Calculated properties

Calculations on EtSH adsorbed on bare tetragonal SrTiO3(001), SrO-ended (coverage 0.83 per nm², intact) with r2SCAN+rVV10 (remark: the real surface's reconstruction is left out; at best metastable, as a reacted form is lower in r2SCAN+rVV10) yield a Q_Bader(adsorbate), net of -0.05 e and an adsorption-induced change in vacuum level, ΔE_vac of -0.24 eV.
With r2SCAN-D4//ωB97X-D3(BJ), we obtain for the gas-phase ligand exchange Co(tmeda)Cl2 + SiH2I2 → Co(tmeda)ClI + SiH2ClI (tmeda: tetramethylethylenediamine) (remark: not checked against measurements) an enthalpy change from reactants to products at 298 K of -28.8 kJ/mol.
With r2SCAN+rVV10, we obtain for As on Pb's site in galena (PbS) (Fm-3m) a net atomic charge of As from Bader analysis, defect charge state +1 of 0.90 e.
Calculations on a Zn atom (bonded to 4 O; 3.96 Å from the defect) at interstitial H (charge -1; as H on metal; nearest metals In at 1.8 Å, Zn at 2.2 Å, In at 2.8 Å, In at 3.2 Å and In at 3.2 Å) in a-In–Ga–Zn–O with cation ratio In:Ga:Zn = 10:1:1 with DFT (r2SCAN) (remark: such values missed their lab check; a learned potential made the glass; usually not the lowest form at this charge; includes a lasting rearrangement of the glass) yield a C_Q(⁶⁷Zn) of 14.6 MHz and an electric field gradient asymmetry parameter of 0.82.
Calculations on Mg on Al's site in rhombohedral LaAlO3 (R-3c) with hybrid DFT (HSE06) yield a nearest-neighbour Mg–O distance, charge state +1 of 1.95 Å, an off-centre displacement of the Mg atom at charge +1 of 0.06 Å, a nearest-neighbour Mg–O distance, charge state 0 of 1.98 Å, an off-centre displacement of the Mg atom at charge 0 of 0.03 Å, a nearest-neighbour Mg–O distance, charge state -1 of 2.00 Å and an off-centre displacement of the Mg atom at charge -1 of 0.00 Å.
Calculations on a free-standing (0001) slab, 3.96 nm thick, of cobalt (P6₃/mmc) (20-layer slab) with r2SCAN on rescaled PBEsol geometries yield a largest local magnetic moment on any atom of 1.88 Bohr magnetons, a min. on-site moment μ_min (negative if antiparallel to μ_max) of 1.79 Bohr magnetons and a net magnetic moment per 20-atom cell (sum of atomic moments) of 36.20 Bohr magnetons.
With DFT (PBEsol), we obtain for the band of the bend of OH bonded to Al (mixed with the Al-O stretch of OH bonded to Al; one mode per cell) at the reacting site after the step O-H* + SiMe3(NMe2) → O-SiMe3* + HNMe2 on AlN(101̄0) fully covered with Al–OH and N–H groups (one adsorbate per top-layer Al or N) (simulation cell of 0.9 nm²) (remark: the product may have lower forms) a harmonic wavenumber of 721 cm⁻¹.
Calculations on a W atom (bonded to 5 Cl, and to N of the surface) of intact adsorbed WCl5 on bare (100) face of TiN (adsorbed at a surface density of 0.86 × 10¹⁴ per cm²) with r2SCAN+rVV10 yield a shortest W–Cl bond length of 2.36 Å, a longest W-Cl bond distance of 2.43 Å, a W–N(surf) bond length of 2.15 Å and a Δz above the uppermost heavy atom of the adsorbate-free surface of 2.2 Å.
With DFT (r2SCAN), we obtain for an O atom (neighbours Ga at 1.86 Å (which has 4 O), Ga at 1.96 Å (3 O), In at 2.14 Å (6 O); 2.28 Å from the defect) at an O vacancy (charge 0; the missing O was bonded to 3 Ga; nearest metals Ga at 1.2 Å, Ga at 1.7 Å, Ga at 3.0 Å, Zn at 3.1 Å and Ga at 3.5 Å) in a-In–Ga–Zn–O with cation ratio In:Ga:Zn = 1:4:1 (remark: not checked against measurements; a learned potential made the glass; with the core hole its sign may differ) an O 1s BE shift (initial state only) vs. mean O BE of the defect-free film of 0.41 eV and an initial-state contribution to the O 1s binding energy shift, referenced to the same atom with no defect present of 0.29 eV.
With HSE06 on r2SCAN geometries, we obtain for MgZnO2 (Pmc21) with Sb on 12.5% of the Mg sites (2.6×10²¹ cm⁻³) (ordered alloy, periodic array of neutral dopants, at the undoped r2SCAN lattice, site symmetry m, no spin-orbit coupling) (remark: not checked against measurements; the host is distorted throughout the cell; another form is close in energy, and other methods may prefer it) a mean energy of the majority-spin Sb p level in the conduction band (above the valence band edge) of 5.42 eV, a bottom of the majority-spin Sb p level in the conduction band (above the valence band edge) of 4.64 eV, a top of the majority-spin Sb p level in the conduction band (above the valence band edge) of 6.01 eV, a filling of the majority-spin Sb p level in the conduction band of 0.0 % and a share on Sb of the majority-spin Sb p level in the conduction band of 37 %.
Calculations on Ruddlesden-Popper Sr₅Ti₄O₁₃ with 1 Ti replaced by Zr per 2 formula units (unstressed C2 phase) with r2SCAN+rVV10 (remark: not checked against measurements) yield an average length of the bonds to strontium of 2.707 Å, a shortest Sr–ligand distance of 2.463 Å, an effective coordination number (ECN) of strontium of 10.1, a greatest distance of any Sr atom from its ideal site of 0.11 Å, an average length of the bonds to titanium of 1.956 Å and a shortest Ti–ligand distance of 1.925 Å.
Calculations on the reaction CoCp(CO)2* + H* → Co(CO)2* + CpH* on Si-terminated CoSi2(111) precovered with 8.1 H per nm² (A = 1.49 nm²) with harmonic transition-state theory on optB88-vdW//rev-vdW-DF2 (remark: the same calculation in rev-vdW-DF2 missed its lab check on clean surfaces' barriers; the layer has a lower arrangement that the search missed; the saddle has no imaginary mode on a rigid slab; a lower path, on which other bonds change too, may exist; the barrier may be too low, as DFT didn't follow the whole path; a lower path may have been missed; DFT didn't follow the whole path; may be too fast, as any rise to the separated fragments isn't counted) yield a log10 of the forward rate constant in site⁻¹ s⁻¹ at 200 °C and unit coverages of -11.3, a log10 of the forward rate constant in site⁻¹ s⁻¹ at 300 °C and unit coverages of -7.1 and a log10 of the forward rate constant in site⁻¹ s⁻¹ at 400 °C and unit coverages of -4.2.
Calculations on an O atom (bonded to 1 Ga and 2 Zn; 3.84 Å from the defect) at interstitial H (charge +1; as a hydroxyl; nearest metals Zn at 2.4 Å, In at 2.5 Å, Zn at 2.6 Å, Ga at 2.8 Å and Zn at 3.5 Å) in a-In–Ga–Zn–O with cation ratio In:Ga:Zn = 1:3:2 with DFT (r2SCAN) (remark: not checked against measurements; a learned potential made the glass; without the cell's charged background, about 0.2 eV higher per unit of positive charge; with the core hole its sign may differ) yield an O 1s BE shift (initial state only) vs. mean O BE of the defect-free film of -0.24 eV and an initial-state contribution to the O 1s binding energy shift, referenced to the same atom with no defect present of 0.04 eV.
Calculations on an extra F atom in amorphous Hf41Si11N48 (in one cell, at the highest saddle of the easiest endless path, with nearby atoms Hf 2.04, Hf 2.20, Hf 2.27, N 2.31 Å away, without zero-point energy) with RPBE on rescaled r2SCAN geometries (remark: not checked against measurements; for H in metallic glasses such barriers are mostly above the measured ones; a learned potential made the glass) yield a permeation activation energy E_P per atom with respect to F₂ gas of -2.01 eV and an activation energy of the diffusion coefficient of 2.25 eV.
Calculations on an O atom (neighbours Zn at 1.90 Å (which has 4 O), Zn at 1.91 Å (4 O), In at 2.09 Å (4 O); 2.4 Å from the defect) at an O vacancy with one H 4.1 Å away (charge 0; as H on metal; the missing O was bonded to 1 In, 1 Ga and 1 Zn; the metals nearest to the vacant site are In at 2.2 Å, Zn at 2.3 Å, In at 2.5 Å, Zn at 2.5 Å and Zn at 3.2 Å) in a-InGaZnO₄ obtained at a quenching rate of 3 K ps⁻¹ with HSE06 on r2SCAN geometries (remark: not checked against measurements; a learned potential made the glass; the structure isn't a minimum in HSE06; it may ionize in a larger cell; this form is never the stable one in HSE06) yield a ¹⁷O isotropic hfcc of -54.3 MHz, a smallest-magnitude principal value of the ¹⁷O hyperfine tensor of -47.0 MHz, a principal ¹⁷O HFCC (middle in magnitude) of -47.4 MHz and a principal value of A(¹⁷O) with the largest magnitude of -68.4 MHz.
With PBE0-D3(BJ)/SMD//B3LYP-D4, we obtain for the breaking of the Si-Si bond in SiH₂-SiH₂ by OH⁻ in water (amorphous silicon modeled as the ring SiH₂(SiH₂)₄) (plus 3 explicit H2O, etchant conc. 1 M, proceeding associatively) (remark: this method missed its lab check) a Gibbs energy of activation at 25 °C taken as the largest increase from the reactants or any preceding minimum of 54.9 kJ/mol and a log10 of the reaction rate per bond in 1/s from the Eyring equation at 25 °C with 1 M etchant of 3.2.
With optB86b-vdW on r2SCAN geometries, we obtain for Be migration by the vacancy mechanism in TaB2 (P6/mmm) (on Ta's site, paired with a vacancy of Ta) (remark: not checked against measurements) a solute–vacancy binding energy (positive = attractive) of 0.48 eV.
Calculations on the recoil ejection of Si from the surface of bare C54-TiSi2(001) (kick 25° from the outward normal at a random open azimuth to the Si atom, which has 4 Si-Ti and 3 Si-Si bonds to the surface and is outermost, 1.57 nm² cell at 0 K, one trajectory after a recoil of 8.072 eV) with r2SCAN molecular dynamics yield an increase in potential energy at t = 67.03 fs of 4.47 eV, an increase in potential energy at t = 84.95 fs of 5.12 eV, an increase in potential energy at t = 104.61 fs of 5.58 eV and an increase in potential energy at t = 130.42 fs of 5.79 eV.
Calculations on scandium trialuminide (Pm3̄m) (L1_2 structure, at 8 GPa hydrostatic pressure, uniaxial tension along [100], other stresses relaxed, stress and strain measured from the pressurized state) with DFT (PBEsol) (remark: past the first instability in r2SCAN) yield a σ_true (tension, ε = 32.5%) of 25.4 GPa, a σ_true (tension, ε = 35%) of 25.4 GPa, a σ_true (tension, ε = 37.5%) of 25.6 GPa, a σ_true (tension, ε = 40%) of 25.8 GPa, a σ_true (tension, ε = 42.5%) of 26.0 GPa and a σ_true (tension, ε = 45%) of 26.2 GPa.
Calculations on N on O's site next to N on O's site in theta-Al2O3 (C2/m) (charge +1, spin 1/2, on the O site with 3 Al at a mean 1.79 Å and the O site with 3 Al at a mean 1.79 Å, about C2h symmetry, nucleus: Al with 3 O at 1.73 to 1.76 Å and 1 N at 1.99 Å, 1.99 Å from the atom with the most spin, mean of 4 alike) with r2SCAN on HSE06 geometries (remark: this charge is never the stable one; the isotropic part lacks core polarization) yield a ²⁷Al Fermi contact coupling A_iso of 45.7 MHz and a b(²⁷Al) = (A_∥ − A_iso)/2 of 7.15 MHz.
Calculations on Mo on In's site next to interstitial O in bixbyite In2O3 (Ia-3) (charge +3, on the In site with 6 O at 2.13 to 2.23 Å) with DFT (r2SCAN) yield a Q_O (Bader, single atom at r = 2.9 Å from the defect centre) of -1.20 e, a Q_In (Bader, single atom at r = 3.1 Å from the defect centre) of 1.94 e, a Q_In (Bader, single atom at r = 3.2 Å from the defect centre) of 1.95 e, a Q_In (Bader, single atom at r = 3.4 Å from the defect centre) of 1.94 e, a Q_O (Bader, single atom at r = 3.5 Å from the defect centre) of -1.27 e and a mean Bader charge per atom for 2 O atoms lying 3.6 Å from the defect center of -1.27 e.
Calculations on gaseous ZnEt2(SMe2) (name: (dimethyl sulfide)diethylzinc) with G0W0@ωB97X-D3(BJ)//ωB97X-D3(BJ) (remark: not checked against measurements) yield a BE of occupied level 14 (levels counted from the highest, degeneracies grouped) of 15.2 eV, a BE of occupied level 15 (levels counted from the highest, degeneracies grouped) of 15.5 eV, a BE of occupied level 16 (levels counted from the highest, degeneracies grouped) of 15.6 eV, a BE of occupied level 17 (levels counted from the highest, degeneracies grouped) of 15.6 eV, a BE of occupied level 18 (levels counted from the highest, degeneracies grouped) of 15.8 eV and a BE of occupied level 19 (levels counted from the highest, degeneracies grouped) of 15.9 eV.
With DFT (r2SCAN), we obtain for an In substitutional on Hf in polar orthorhombic hafnium oxide (Pca2₁) (M_tot = 0 μ_B at q = -1, M_tot = 1 μ_B at q = -2) (remark: one charge is never the lowest (negative U); one charge would lose its carrier to a band; such values missed their lab check) a Franck–Condon energy E_FC in final charge state -1, from the ground-state geometry of initial charge state -2 of 0.77 eV, a Huang–Rhys factor S for relaxation in charge state -1 from the geometry of charge state -2 of 15, an effective phonon frequency ħΩ for charge state -1 in the -1/-2 configuration coordinate diagram of 43 meV, an effective phonon frequency ħΩ for charge state -2 in the -1/-2 configuration coordinate diagram of 21 meV and a luminescence band width at 0 K for capture of a hole by the defect with charge -2 of 0.57 eV.
Calculations on Bi on In's site in zinc-blende InP (F-43m) (charge 0, atom: In with 4 P at 2.54 to 2.56 Å, 4.2 Å from the defect) with r2SCAN ΔSCF (remark: such values missed their lab check, which had only other elements; one k-point can split like atoms by about 0.3 eV) yield a change in indium 3d binding energy from its perfect-crystal value of -0.02 eV, an initial-state contribution to the In 3d core-level shift relative to the perfect crystal of 0.00 eV and a ΔE_B(In 3d) due to final-state effects (vs. the pristine host) of -0.02 eV.